We ran r2SCAN+rVV10 on zirconium diselenide (ZrSe2) (P6_3mc, hexagonal) (temp. 300 K) and found that its median velocity of the phonons responsible for heat conduction is 2.6 km/s. When a Nb_Zr center in zirconium(IV) nitride (Zr3N4) (Pnma, orthorhombic) (Wyck. 4c, x/a = 0.07, y/b = 0.25, z/c = 0.12) is calculated with r2SCAN with HSE06 band edges (remark: further charges may be stable), the (+1/0) level relative to the valence band maximum is 1.97 eV and the (+1/0) level's depth below the conduction band minimum is 0.02 eV. When Cu2CdGeTeS3 (Cm, monoclinic) is calculated with r2SCAN meta-GGA, the polaron effective mass m_p* (holes) is 0.63 m0. When BaMgPt2Si2 (P-3m1) is calculated with r2SCAN meta-GGA, the platinum electric field gradient (V_zz) is 16.2 ×10²¹ V/m² and the η of the EFG at Pt is 0.00. When Cu2CdSnTeSe3 (Cm, monoclinic) is calculated with GW (G0W0 from HSE06), the theoretical direct band gap is 0.80 eV. When the 193Ir Mössbauer spectrum of GdIrSi3 (I4mm) is calculated with r2SCAN meta-GGA, the quadrupole splitting ΔE_Q of Ir is -1.59 mm/s, the iridium electric field gradient (V_zz) is -10.3 ×10²¹ V/m² and the η of the EFG at Ir is 0.00. We ran r2SCAN+rVV10 on double-layer Mn2NiSe4 (remark: this method failed a lab check: work of separation) and found that its reversible work of separation per unit interface area is 0.429 J/m^2. We ran r2SCAN + SOC on Mn4NiIrAl2 (P-4m2, tetragonal) and found that its Ni orbital moment for magnetization along the c axis is 0.018 Bohr magnetons, its Ir orbital moment for magnetization along the c axis is 0.007 Bohr magnetons, its orbital moment of Ni for a-axis magnetisation is 0.019 Bohr magnetons and its orbital moment of Ir for a-axis magnetisation is 0.008 Bohr magnetons. When Sc2Fe6Ge3 (P-62m) is calculated with r2SCAN + SOC, the Sc orbital moment for magnetization along the c axis is -0.004 Bohr magnetons. When SrCaAg (I4mm, tetragonal) is calculated with r2SCAN meta-GGA, the Fermi-level density of states is 0.67 per eV per atom and the unrenormalized Sommerfeld coefficient γ_0 is 4.77 mJ/(mol K²). We ran r2SCAN + SOC on Ge5Te4S (Imm2) (remark: The undoped crystal's own electrons and holes change the coefficient by 10 μV/K or more up to 10¹⁹ per cm³ at 600 K and up to 10¹⁹ at 900 K, and the second set's often at heavier doping and lower temperature too. Those values hang on the gap, and on giving electrons and holes the same relaxation time. r2SCAN usually makes a gap too narrow) and found that its undoped c-axis Seebeck coefficient at 900 K is 37 μV/K. We ran r2SCAN+rVV10 on the 189Os Mössbauer parameters of OsTc2O8 (P-3m1, trigonal) and found that its eQV_zz(Os) is -2.51 mm/s, its osmium electric field gradient (V_zz) is -3.52 ×10²¹ V/m² and its η of the EFG at Os is 0.00. When vanadium substituting for Mg in MgTi2O2(PO4)2 (P2_1/c, monoclinic) is calculated with r2SCAN with HSE06 band edges (remark: further charges may be stable), the PL band width W(300 K) for electron capture by the +2 state is 0.68 eV. We ran r2SCAN meta-GGA on Ca8AuZn2 (C2/m, monoclinic) and found that its resistivity–mean free path product along the worst axis is 42.6 ×10⁻¹⁶ Ω m². When Fr3AuSe2 (R-3c, rhombohedral) is calculated with r2SCAN+rVV10, the gold electric field gradient (V_zz) is -53.4 ×10²¹ V/m², the η of the EFG at Au is 0.00, the magnitude of the Au quadrupole coupling constant is 706 MHz and the highest nuclear quadrupole resonance frequency of gold is 353 MHz. When Sc3Fe (Cmcm, orthorhombic) is calculated with r2SCAN + SOC, the Fe orbital moment for magnetization along the c axis is 0.042 Bohr magnetons and the orbital moment of Fe for a-axis magnetisation is 0.038 Bohr magnetons. When HoBiI6 (C2) is calculated with r2SCAN+rVV10 (remark: 4f levels left out), the theoretical E_g (with SOC) is 2.02 eV and the theoretical direct band gap with SOC is 2.09 eV. When a Ba_i center in barium titanate (BaTiO3) (C222_1, orthorhombic) is calculated with r2SCAN with HSE06 band edges, the (+2/+1) level relative to the valence band maximum is 3.14 eV and the (+2/+1) level's depth below the conduction band minimum is 0.47 eV. We ran r2SCAN meta-GGA on La2YAu3 (Cmmm, orthorhombic) and found that its η of the EFG at La is 0.27. We ran r2SCAN + SOC on Ni2FeAl (I4/mmm, tetragonal) and found that its Fe orbital moment for magnetization along the c axis is 0.043 Bohr magnetons, its Al orbital moment for magnetization along the c axis is -0.003 Bohr magnetons, its orbital moment of Fe for a-axis magnetisation is 0.046 Bohr magnetons and its orbital moment of Al for a-axis magnetisation is -0.001 Bohr magnetons. When Mn3Co4As (I4/mmm, tetragonal) is calculated with r2SCAN + SOC, the MAE per unit volume is -0.049 MJ/m³ and the MAE is -0.0040 meV per magnetic atom. We ran GW (G0W0 from r2SCAN) on zinc oxide (ZnO) (F-43m, cubic) and found that its theoretical direct band gap is 2.97 eV, its theoretical E_g (with SOC) is 2.94 eV and its theoretical direct band gap with SOC is 2.94 eV. Experimentally, it has a band gap of 3.27 eV (zinc blende). We ran r2SCAN meta-GGA on V4MnIr5 (P4/mmm, tetragonal) and found that its ΔE_f is -0.54 eV/atom. We ran r2SCAN + SOC on Sr2YNi9 (R-3m, rhombohedral) and found that its MAE per unit volume is 0.10 MJ/m³ and its MAE is 0.015 meV per magnetic atom. We ran r2SCAN meta-GGA on ZrTiNb (I2_12_12_1, orthorhombic) and found that its resistivity–mean free path product along the worst axis is 20.5 ×10⁻¹⁶ Ω m². We ran r2SCAN meta-GGA on AuHfN (Pmmn) and found that its gold electric field gradient (V_zz) is 37.6 ×10²¹ V/m², its η of the EFG at Au is 0.16, its magnitude of the Au quadrupole coupling constant is 497 MHz, its highest nuclear quadrupole resonance frequency of gold is 249 MHz and its hafnium electric field gradient (V_zz) is 21.3 ×10²¹ V/m². We ran r2SCAN meta-GGA on PbAu3O6 (C2/m, monoclinic) and found that its energy above the convex hull is 49 meV/atom, its cohesive energy is 3.42 eV/atom, its Fermi-level density of states is 0.09 per eV per atom, its unrenormalized Sommerfeld coefficient γ_0 is 2.0 mJ/(mol K²), its mass density is 10.07 g cm⁻³ and its spin-orbit-corrected formation energy per atom is -0.400 eV/atom. We ran r2SCAN with HSE06 band edges on a Sn_i center in Ba4Sn3O10 (I4/mmm, tetragonal) (optimal growth conditions for forming the defect) (remark: further charges may be stable) and found that its formation energy (charge +4, Fermi level at VBM) is -4.37 eV and its formation energy (charge +2, Fermi level at VBM) is -0.47 eV. We ran r2SCAN+rVV10 on YTa6Cl18 (R-3) and found that its net magnetization is 0.00 Bohr magnetons per atom. When LaCo3Zn2 (P6/mmm, hexagonal) is calculated with r2SCAN + SOC, the MAE per unit volume is -0.36 MJ/m³ and the MAE is -0.071 meV per magnetic atom. When Sr4Mg6F19 (I23, cubic) (temp. 300 K) is calculated with r2SCAN meta-GGA, the phonon frequency below which 50% of the heat is carried for a grain size of 100 nm is 49 cm-1 and the phonon frequency below which 90% of the heat is carried for a grain size of 100 nm is 356 cm-1. When CoPd9Zn2 (P4/mmm, tetragonal) is calculated with r2SCAN meta-GGA, the Bader volume averaged over Co sites is 11.0 Å3, the Bader volume averaged over Pd sites is 15.5 Å3 and the Bader volume averaged over Zn sites is 11.2 Å3.